Fe$_{2}$CoPt [Amm2] / PBE / mean atomic volume: 12.8 A^3/atom
ZnO [F-43m], +5.4% shear strain between [001] and [110] / PBEsol / lowest zone-centre optic mode frequency (negative when imaginary): 381.1 cm^-1
cristobalite-type boron phosphate [I$\bar{4}$] / r²SCAN / computed electronic band gap: 8.28 eV
SnSi$_{6}$C$_{7}$ [R3m], biaxially strained by +1% in the (0001) plane / r²SCAN / computed electronic band gap: 1.10 eV
Zr$_{2}$PtNi [Amm2], biaxially strained by +1.5% in the (001) plane / r²SCAN / density of electronic states g(E) within roughly 0.2 eV on either side of the Fermi level: 0.594 states/eV per atom / average v$_{F}$: 3.616 10⁵ m/s
2H-tungsten diselenide [P6$_{3}$/mmc], biaxially strained by -1% in the (0001) plane / PBE+D3(BJ) / out-of-plane strain ε$_{⊥}$ for the (0001) orientation: 0.402 %
Ge$_{8}$SSe$_{4}$Te$_{3}$ [Pm], +3% uniaxial deformation along [010] / rev-vdW-DF2 / mean atomic volume: 25.2 A^3/atom
Sr$_{2}$CaRu$_{3}$O$_{9}$ [P4/mmm] / HSE03 / maximum site-projected spin moment: 1.172 μB